| Formula | Symmetry | Case | Functional | Remark | Result |
|---|---|---|---|---|---|
| rhombohedral SrZrN₂ | R3̄m, No. 166 | +2.4% (0001) biaxial strain | MACE-MPA-0 (machine-learned potential) | - | elastic strain energy 17.52 meV per atom; mean in-plane stress (negative in compression) 7.553 GPa |
| NaO3 | P21 | - | r²SCAN | without LO-TO splitting | top zone-centre optical mode 1083 cm-1 |